DFT results

Calculations on HNMe2 adsorbed on bare anatase TiO2(001) (molecularly adsorbed at 0.78 per nm²) with RPBE-D3//r2SCAN+rVV10 (remark: the real surface's reconstruction is left out; the surface is metastable, as it has a lower form; a bond of the surface opens) yield an adsorption energy E_ads (negative = exothermic) of -1.93 eV. With rev-vdW-DF2, we obtain for I/CoSi₂(111) (adatom, Si-terminated surface, preadsorbed Co at 5.4 nm⁻²) (slab cell with a surface area of 1.12 nm²) (remark: this method missed its lab check on clean surfaces) an E_ads (negative if bound) of -3.15 eV and a coverage-induced change in adsorption energy from the clean surface (positive if weaker) of -0.63 eV. Calculations on cyclopenta-1,3-diene adsorbed on Al-terminated Ni₂Al₃(10-11) with RPBE//rev-vdW-DF2 (remark: the same calculation in rev-vdW-DF2 missed its lab check) yield an E_ads (negative if bound) of -1.03 eV and a reaction energy of formation from gaseous CH₄ and gaseous H₂ of 5.47 eV. With r2SCAN+rVV10//rev-vdW-DF2, we obtain for Mo(PF₃)₆ on PF₃-precovered (1.8 nm⁻²) Si-terminated tetragonal MoSi₂(112) (slab cell with a surface area of 1.65 nm²) (remark: the same calculation in rev-vdW-DF2 missed its lab check on clean surfaces; the layer rearranges into a lower form than its reference) an E_ads (negative if bound) of -0.82 eV and a coverage-induced change in adsorption energy from the clean surface (positive if weaker) of -0.18 eV.